* MnNi3 (I4/mmm, #139): r2SCAN enthalpy of formation -0.17 eV/atom
* Ca2GaGeN (P21/m, #11): HSE06 theoretical electronic band gap 0.41 eV
* Nb6Sn5(012) surface (Immm, #71): r2SCAN γ_surf 1.56 J/m^2
* K6MgH8 (Fm-3m, #225): r2SCAN compression modulus 17 GPa